Simulation summary

When BaSrRhGe (R3m) is calculated with PET-MAD-S 1.6 (machine-learned potential), the elastic stiffness constant C44 is 2.20 GPa and the VRH Poisson's ratio is 0.353.

We ran PET-OMAD-S (machine-learned potential) on Ta2GaC (R3m) and found that its elastic stiffness constant C44 is 126.9 GPa, its VRH Poisson's ratio is 0.268, its polycrystalline longitudinal elastic wave velocity v_l is 5.038 km s⁻¹, its S-wave velocity of the polycrystalline material is 2.835 km s⁻¹ and its Debye temperature from elastic constants is 389.9 K.

When In3P2As (P-3m1) is calculated with GFN1-xTB (tight binding), the elastic stiffness constant C44 is 92.42 GPa, the VRH Poisson's ratio is 0.302, the polycrystalline longitudinal elastic wave velocity v_l is 4.801 km s⁻¹, the S-wave velocity of the polycrystalline material is 2.554 km s⁻¹ and the Debye temperature from elastic constants is 314.3 K.

We ran PET-OMat-S (machine-learned potential) on Ca2CdZnO4 (I-42m) (remark: doubtful: it relaxed to a cell whose proportions differ from the given one's by over 8%) and found that its elastic stiffness constant C44 is 32.69 GPa, its VRH Poisson's ratio is 0.386, its polycrystalline longitudinal elastic wave velocity v_l is 5.286 km s⁻¹, its S-wave velocity of the polycrystalline material is 2.276 km s⁻¹ and its Debye temperature from elastic constants is 303.2 K.